At the r2SCAN level, an O atom (bonded to 2 Ga and 2 Zn; to 2 Ga and 1 Zn without the defect; 3.54 Å from the defect) at an O vacancy (charge 0; the missing O was bonded to 2 In, 1 Ga and 1 Zn; nearest metals Zn at 1.8 Å, In at 1.9 Å, In at 2.7 Å, Ga at 3.3 Å and Ga at 3.5 Å) in amorphous InGaZnO4 cooled from the melt at 270 K/ps (remark: not checked against measurements; a learned potential made the glass; includes a lasting rearrangement of the glass; with the core hole its sign may differ) shows an initial-state chemical shift of the O 1s binding energy from its mean in the defect-free film of 0.38 eV and an initial-state O 1s core-level binding energy shift relative to the same atom in the defect-free structure of 0.12 eV.